crystal, symmetry, system, functional, remark, result
amorphous InGaZnO4 capped with amorphous Al2O3, -, Al atom (bonded to 3 O at 1.68 to 1.74 Å and 1 S at 2.21 Å; bonded to the added S; 2.2 Å into the amorphous Al2O3 from the interface) at an O vacancy with added S (charge 0; 0.3 Å into the amorphous Al2O3 from the interface) in a stack, r2SCAN ΔSCF on HSE06 geometries, atoms' shifts narrowly missed their lab check; one small model of the interface; includes a wider rearrangement of the stack; the frozen core made Al's shifts 12% off in test molecules, change in the same atom's Al 2p binding energy on introducing the defect -0.33 eV
amorphous Al2O3 layer on beta-Ga2O3(-201), -, Al atom (bonded to 6 O at 1.91 to 2.14 Å; 3.5 Å from the defect's centre; 4.6 Å into the amorphous Al2O3 from the other interface) at interstitial H (charge +1; 4.5 Å into the amorphous Al2O3 from the interface) in a stack, r2SCAN ΔSCF on HSE06 geometries, atoms' shifts narrowly missed their lab check; one small model of the interface; the glass has partly ordered; includes a wider rearrangement of the stack; the frozen core made Al's shifts 12% off in test molecules, change in the same atom's Al 2p binding energy on introducing the defect 0.65 eV
zinc-blende AlAs, F-43m, "C on As's site next to a vacancy of As, charge 0, atom: Al with 1 C at 1.95 Å and 2 As at 2.46 Å, 1.9 Å from the defect", HSE06 ΔSCF on r2SCAN geometries, "such values missed their lab check, which had only other elements; one k-point can split like atoms by about 0.3 eV", ΔEB(Al 2p) relative to the perfect crystal 0.55 eV
amorphous Al2O3 capped with amorphous HfO2, -, Al atom (bonded to 5 O at 1.71 to 2.10 Å; 3.3 Å from the defect's centre; 0.9 Å into the amorphous Al2O3 from the interface) at an O vacancy with added F (charge +1; 0.1 Å into the amorphous Al2O3 from the interface) in a stack, HSE06 ΔSCF, atoms' shifts narrowly missed their lab check; one small model of the interface; includes a wider rearrangement of the stack; atoms move off their sites; the frozen core made Al's shifts 12% off in test molecules, Al 2p binding energy shift relative to the average inside the defect-free amorphous Al2O3 -0.38 eV
4H-SiC, P63mc, "Al on Si's site next to As on Si's site, 4H polytype, charge 0, on the Si site with 4 C at 1.89 to 1.90 Å and the Si site with 4 C at 1.88 to 1.89 Å, atom: Al with 4 C at 1.97 to 1.99 Å, part of the defect", PBEsol ΔSCF on r2SCAN geometries, "such values missed their lab check, which had only other elements", ΔEB(Al 2p) relative to Al_Si (q = -1) 0.41 eV
amorphous Al2O3 between TaN(001) electrodes, -, Al atom (bonded to 5 O at 1.84 to 2.15 Å and 1 N at 2.00 Å; 1.9 Å into the amorphous Al2O3 from the electrode's outer plane) in a stack, r2SCAN ΔSCF, "atoms' shifts narrowly missed their lab check; one small model of the interface; the stack has a lower, rebuilt form; the shift's zero is unsure by a few tenths of an eV; the frozen core made Al's shifts 12% off in test molecules", ΔBE(Al 2p) vs. the mean in amorphous Al2O3 at 3–5.5 Å from the metal -0.89 eV
non-crystalline Al2O3 on (001)-oriented In2O3 in the bixbyite structure, -, Al atom (bonded to 4 O at 1.72 to 1.90 Å and 1 Cl at 2.43 Å; bonded to the added Cl; 0.8 Å into the amorphous Al2O3 from the interface) at an O vacancy with added Cl (charge +1; 2.1 Å into the amorphous Al2O3 from the interface) in a stack, r2SCAN ΔSCF on HSE06 geometries, atoms' shifts narrowly missed their lab check; one small model of the interface; includes a wider rearrangement of the stack; the frozen core made Al's shifts 12% off in test molecules, Al 2p binding energy shift relative to the average inside the defect-free amorphous Al2O3 -0.49 eV
amorphous Al2O3 on amorphous In3GaZn2O8, -, Al atom (bonded to 4 O at 1.72 to 1.87 Å; 2.0 Å from the defect's centre; 0.8 Å into the amorphous Al2O3 from the interface) at an O vacancy (charge +2; 0.6 Å into the amorphous In3GaZn2O8 from the interface) in a stack, HSE06 ΔSCF, atoms' shifts narrowly missed their lab check; one small model of the interface; includes a wider rearrangement of the stack; atoms move off their sites; the frozen core made Al's shifts 12% off in test molecules, change in the same atom's Al 2p binding energy on introducing the defect 1.43 eV
monoclinic ZrO2, "P21/c, #14", "gallium–aluminum defect pair (GaZr–AlZr), charge -2, atom: Al with 6 O at 1.87 to 2.24 Å, part of the defect", HSE06 ΔSCF on r2SCAN geometries, "such values missed their lab check, which had only other elements", ΔEB(Al 2p) relative to Al_Zr (q = -1) -0.41 eV
Al2O3/cation-terminated In0.5Ga0.5As(001), -, Al atom (bonded to 4 O at 1.75 to 1.79 Å; 1.9 Å from the defect's centre; 3.3 Å into the amorphous Al2O3 from the interface) at an O vacancy (charge 0; 1.7 Å into the amorphous Al2O3 from the interface) in a stack, HSE06 ΔSCF, atoms' shifts narrowly missed their lab check; one small model of the interface; the alloy is an ordered stand-in; includes a wider rearrangement of the stack; its carriers may lie in a trap of the stack's own; the frozen core made Al's shifts 12% off in test molecules, change in the same atom's Al 2p binding energy on introducing the defect 0.97 eV
amorphous Al2O3 layer between (001)-oriented TiN electrodes, -, Al atom (bonded to 3 O at 1.84 to 1.87 Å; 1.6 Å from the defect's centre; 3.6 Å into the amorphous Al2O3 from the electrode's outer plane) at an O vacancy (2.2 Å into the amorphous Al2O3 from the electrode's outer plane) in a stack, LAK ΔSCF on r2SCAN geometries, "atoms' shifts narrowly missed their lab check; one small model of the interface; the stack has a lower, rebuilt form; the frozen core made Al's shifts 12% off in test molecules", change in the same atom's Al 2p binding energy on introducing the defect -1.14 eV
amorphous InGa3Zn2O8 capped with amorphous Al2O3, -, Al atom (bonded to 5 O at 1.81 to 2.11 Å; 2.0 Å from the defect's centre; 2.5 Å into the amorphous Al2O3 from the interface) at an O vacancy (charge 0; 1.9 Å into the amorphous Al2O3 from the interface) in a stack, PBEsol ΔSCF on HSE06 geometries, atoms' shifts narrowly missed their lab check; one small model of the interface; the frozen core made Al's shifts 12% off in test molecules, Al 2p binding energy shift relative to the average inside the defect-free amorphous Al2O3 0.70 eV; ΔE_init(Al 2p) relative to the mean binding energy inside defect-free a-Al2O3 1.12 eV; screening contribution to the Al 2p binding-energy shift with respect to the average inside the a-Al2O3 without the defect -0.42 eV
Al0.25Ga0.75N grown pseudomorphically on GaN(0001), -, Al atom (bonded to 3 N at 1.88 to 1.90 Å; 1.9 Å from the defect's centre; 3.6 Å into the Al0.25Ga0.75N from the interface at the N face (000-1) of GaN) at an N vacancy (charge 0; spin moment 1 μB; 4.1 Å into the Al0.25Ga0.75N from the interface at the N face (000-1) of GaN) in a stack, HSE06 ΔSCF, "atoms' shifts narrowly missed their lab check; one small model of the interface; the alloy is an ordered stand-in; the mean of any spin-split line; includes a move of the unpaired electrons, which photoemission may not show; the frozen core made Al's shifts 12% off in test molecules", Al 2p core-level shift (CLS) from the mean binding energy inside the Al0.25Ga0.75N in the absence of the defect 0.00 eV
orthorhombic Hf0.5Zr0.5O2(100) on amorphous Al2O3, -, Al atom (bonded to 6 O at 1.86 to 2.06 Å; bonded to the added O; 2.4 Å into the amorphous Al2O3 from the interface) at interstitial O (charge -2; 3.4 Å into the amorphous Al2O3 from the interface) in a stack, PBEsol ΔSCF on HSE06 geometries, atoms' shifts narrowly missed their lab check; one small model of the interface; the alloy is an ordered stand-in; includes a wider rearrangement of the stack; a lower structure may be missing; the frozen core made Al's shifts 12% off in test molecules, Al 2p binding energy shift relative to the average inside the defect-free amorphous Al2O3 -0.23 eV; ΔE_init(Al 2p) relative to the mean binding energy inside defect-free a-Al2O3 -0.03 eV; screening contribution to the Al 2p binding-energy shift with respect to the average inside the a-Al2O3 without the defect -0.20 eV
alpha-Al2O3, "R-3c, #167", "cobalt in an interstitial position (Co(i)), charge -1, atom: Al with 4 O at 1.77 to 2.02 Å and 1 Co at 2.07 Å, 2.1 Å from the defect", HSE06 ΔSCF on r2SCAN geometries, "such values missed their lab check, which had only other elements", ΔEB(Al 2p) relative to the perfect crystal -2.00 eV
amorphous ZrO2 on amorphous Al2O3, -, Al atom (bonded to 4 O at 1.74 to 1.83 Å; 2.9 Å from the defect's centre; 1.7 Å into the amorphous Al2O3 from the interface) at an O vacancy (charge +2; 0.9 Å into the amorphous Al2O3 from the interface) in a stack, r2SCAN ΔSCF on HSE06 geometries, atoms' shifts narrowly missed their lab check; one small model of the interface; includes a wider rearrangement of the stack; atoms move off their sites; the frozen core made Al's shifts 12% off in test molecules, Al 2p binding energy shift relative to the average inside the defect-free amorphous Al2O3 0.55 eV
Si3N4 on polar Al0.25Ga0.75N surfaces, -, Al atom (bonded to 3 N at 1.76 to 1.89 Å; 2.2 Å from the defect's centre; 1.1 Å into the Al0.25Ga0.75N from the interface at the N face (000-1) of Al0.25Ga0.75N) at an N vacancy (charge +1; 3.3 Å into the Al0.25Ga0.75N from the interface at the N face (000-1) of Al0.25Ga0.75N) in a stack, PBEsol ΔSCF on HSE06 geometries, atoms' shifts narrowly missed their lab check; one small model of the interface; the frozen core made Al's shifts 12% off in test molecules, change in the same atom's Al 2p binding energy on introducing the defect 0.88 eV; initial-state component of the Al 2p CLS vs. the same atom in the defect-free cell 1.11 eV; final-state contribution to the Al 2p core-level shift relative to the same atom without the defect -0.23 eV
amorphous SiO2 capped with amorphous Al2O3, -, Al atom (bonded to 4 O at 1.75 to 1.84 Å; 3.0 Å from the defect's centre; 5.4 Å into the amorphous Al2O3 from the interface) at an O vacancy (charge +2; 5.2 Å into the amorphous Al2O3 from the interface) in a stack, HSE06 ΔSCF, atoms' shifts narrowly missed their lab check; one small model of the interface; includes a wider rearrangement of the stack; the frozen core made Al's shifts 12% off in test molecules, Al 2p binding energy shift relative to the average inside the defect-free amorphous Al2O3 0.89 eV
pseudomorphic Al0.25Ga0.75As on GaAs(001), -, Al atom (bonded to 1 Ga at 2.41 Å and 3 As at 2.46 Å; bonded to the added Ga; 3.5 Å into the Al0.25Ga0.75As from the interface) at Ga on As's site (charge -1; spin moment 1 μB; 4.9 Å into the Al0.25Ga0.75As from the interface) in a stack, PBEsol ΔSCF on HSE06 geometries, atoms' shifts narrowly missed their lab check; one small model of the interface; the alloy is an ordered stand-in; the mean of any spin-split line; not converged with the cell's size; the frozen core made Al's shifts 12% off in test molecules, Al 2p core-level shift (CLS) from the mean binding energy inside the Al0.25Ga0.75As in the absence of the defect -0.92 eV
Al2O3 on Al0.25Ga0.75N(0001), -, Al atom (bonded to 5 O at 1.77 to 2.25 Å; 3.3 Å from the defect's centre; 1.9 Å into the amorphous Al2O3 from the interface at the Ga face (0001) of Al0.25Ga0.75N) at interstitial H (charge +1; 0.7 Å into the amorphous Al2O3 from the interface at the Ga face (0001) of Al0.25Ga0.75N) in a stack, HSE06 ΔSCF, atoms' shifts narrowly missed their lab check; one small model of the interface; the glass has partly ordered; a bond of the stack has broken; the frozen core made Al's shifts 12% off in test molecules, change in the same atom's Al 2p binding energy on introducing the defect 0.28 eV
As-terminated GaAs(001)/Al2O3 heterostructure, -, Al atom (bonded to 4 O at 1.79 to 1.91 Å and 1 Cl at 2.32 Å; bonded to the added Cl; 2.1 Å into the amorphous Al2O3 from the interface) at an As dangling bond (backed by two Ga) with added Cl (charge 0; 0.5 Å into the GaAs from the interface) in a stack, HSE06 ΔSCF, atoms' shifts narrowly missed their lab check; one small model of the interface; the passivant doesn't stay bonded at the defect; the defect has rebonded away from its first site; the frozen core made Al's shifts 12% off in test molecules, Al 2p binding energy shift relative to the average inside the defect-free amorphous Al2O3 -0.15 eV
zircon-type ZrSiO4, -, "vacancy–aluminum defect pair (VO–AlSi), charge +1, atom: Al with 4 O at 1.71 to 1.97 Å, part of the defect", r2SCAN ΔSCF, "such values missed their lab check, which had only other elements", "ΔEB(Al 2p) relative to Al_Si (q = -1) 1.36 eV; Al 2p BE shift due to initial-state effects, relative to the Al-on-Si defect at q = -1 1.39 eV; core-hole screening contribution to the Al 2p binding-energy shift with respect to substitutional Al_Si with charge -1 -0.03 eV"
wurtzite AlN, "P63mc, #186", "germanium–carbon defect pair (GeAl–CN), charge -2, atom: Al with 3 N at 1.91 to 1.92 Å and 1 C at 1.92 Å, 1.9 Å from the defect", r2SCAN ΔSCF, "such values missed their lab check, which had only other elements", "ΔEB(Al 2p) relative to the perfect crystal -1.40 eV; initial-state component of the aluminum 2p XPS chemical shift, referenced to the defect-free host -1.24 eV; screening contribution to the Al 2p binding-energy shift with respect to the pristine crystal -0.16 eV"
Al2O3 on (0001)-oriented GaN, -, Al atom (bonded to 4 O at 1.73 to 1.83 Å; 2.3 Å from the defect's centre; 2.1 Å into the amorphous Al2O3 from the interface at the Ga face (0001) of GaN) at an O vacancy with added 2 H (charge +4; 1.7 Å into the amorphous Al2O3 from the interface at the Ga face (0001) of GaN) in a stack, HSE06 ΔSCF, atoms' shifts narrowly missed their lab check; one small model of the interface; the glass has partly ordered; includes a wider rearrangement of the stack; the passivant doesn't stay bonded at the defect; the frozen core made Al's shifts 12% off in test molecules, Al 2p binding energy shift relative to the average inside the defect-free amorphous Al2O3 1.90 eV